Simulation summary

B3LYP-D4/C-PCM with no outer waters gives aqueous-phase [Au(C3H4N2)(OH)(H2O)2]2+ (square planar, singlet, ligand bound by 1 ring N, protonated at ring N; ligand, in any protonation state: imidazole) a bond length from Au to the ligand's ring N of 1.979 Å, a bond length from Au to hydroxide of 1.942 Å, a shortest bond length from Au to water of 2.061 Å and a longest bond length from Au to water of 2.080 Å.